Simulation summary

r²SCAN run on GeSi in No. 4 finished: elastic constant (C11) = 148 GPa, elastic constant (C12) = 52.5 GPa, elastic constant (C13) = 52.6 GPa, elastic constant (C22) = 148 GPa, elastic constant (C23) = 52.5 GPa, elastic constant (C33) = 148 GPa
r²SCAN run on Ca2Ga2Pd3 in No. 12 finished: reflectance (450 nm) = 42 %, reflectance (550 nm) = 50 %, reflectance (633 nm) = 58 %, reflectance (650 nm) = 58 %
r²SCAN run on Ba2CuF6 in No. 64 finished: other spins edge below the valence band top = 0.38 eV, other spins edge above the conduction band bottom = 3.44 eV
r²SCAN+U run on CrO14P4V in No. 1 finished: gap slope with pressure = -13.9 meV/GPa, calculated gap slope with log volume = 0.86 eV, calculated least direct gap slope with log volume = 2.10 eV, log moment slope with log volume = -0.01, hydrostatic bulk modulus = 62.3 GPa